formula, space group, theory, remark, result, lab value
GdZn3, Pnma, DFT-PBE, -, magnetic moment 1.82 μB per atom, -
Ba3SrNb2O9, P321, DFT-r2SCAN, -, formation energy -3.18 eV per atom, -
ZrICl, R3m, DFT-HSE06, -, calculated least direct gap 1.90 eV, -
Nb2Ru5SnB2, P4/mbm, DFT-PBE, -, formation energy -0.41 eV per atom, -
Ta4C2PO2, P63/mmc, r²SCAN+rVV10, -, volume 12.5 Å³ per atom, -
ThCo5, P6/mmm, DFT-r2SCAN, -, density 10.32 g/cm³; cohesive energy 4.96 eV/atom, -
Rb2Fe2O3Se, R32, DFT-r2SCAN, -, largest atomic moment 3.39 μB; magnetisation 0.00 T; lead of parallel spins over the best other order -508 meV per magnetic atom, -
Co5Ru3P4, Pm, DFT-r2SCAN, -, formation energy -0.47 eV per atom, -
Hg4SO4, Cccm, DFT-r2SCAN, -, density 6.79 g/cm³; energy above competing phases 85 meV/atom; cohesive energy 2.53 eV/atom, -
C3H2N2S, P1, r²SCAN+D4, -, formation energy 0.24 eV per atom, -
K6VSbTe3, P63mc, DFT-r2SCAN, -, formation energy -0.96 eV per atom, -
Ba2NiCoO6, P-3m1, DFT-r2SCAN, -, formation energy -2.00 eV per atom, -
NaLu2TaO6, R3, r²SCAN+rVV10, -, calculated band gap 4.99 eV, -
Li4Mn4NiAs4, P4mm, DFT-r2SCAN, -, volume 16.8 Å³ per atom, -
GdV2B6, Immm, DFT-PBE, -, shear modulus 177 GPa; Young's modulus 418 GPa, -
BaAg2As4, I4/mmm, DFT-HSE06, -, calculated band gap 0.00 eV, -
alpha-sodium manganese dioxide, C2/m, DFT-PBE, -, magnetic moment 0.00 μB per atom, -
Li2Ti3O6, C2, DFT-r2SCAN, the magnetic order is undecided, magnetic moment 0.00 μB per atom, -
uranium(VI) oxide, Cmcm, r²SCAN+rVV10, -, formation energy -3.15 eV per atom, UO3 (γ): formation enthalpy -1223.8 kJ/mol (298.15 K)
Li2TlPS4, I-42m, r²SCAN+rVV10, -, volume 21.3 Å³ per atom, -
Na2BaGe4, I-42m, DFT-HSE06, -, calculated band gap 1.36 eV, -
ThUSb2As2, I4mm, r²SCAN+rVV10, -, density 9.30 g/cm³; energy above competing phases 46 meV/atom; cohesive energy 4.93 eV/atom; states at Fermi level 0.33 per eV per atom, -
SmBS3, Pna21, DFT-PBE, 4f levels left out, calculated least direct gap 2.39 eV, -
Na3BiOsVO8, P1, DFT-r2SCAN, -, volume 14.2 Å³ per atom, -
Sr3PCl3, Pm-3m, r²SCAN+rVV10, -, formation energy -2.39 eV per atom, -
K2MnTe2, Ibam, DFT-r2SCAN, -, density 3.54 g/cm³; energy above competing phases -39 meV/atom; cohesive energy 2.99 eV/atom, -
Ba2ThS6, I41/amd, r²SCAN+rVV10, -, magnetic moment 0.00 μB per atom, -
Rb2NaYCl6, Fm-3m, evGW0 from PBE, -, least direct gap by evGW0 8.27 eV, -
Rb2SiOS2, C2/m, HSEsol, -, magnetic moment 0.00 μB per atom, -
Li3ScO3, Pm-3m, r²SCAN+rVV10, -, formation energy -2.65 eV per atom, -
lithium pyrosilicate, P-421m, DFT-r2SCAN, -, density 2.44 g/cm³; energy above competing phases 16 meV/atom; cohesive energy 5.19 eV/atom, -
Ag2InAlSe4, Pc, r²SCAN+rVV10, -, magnetic moment 0.00 μB per atom, -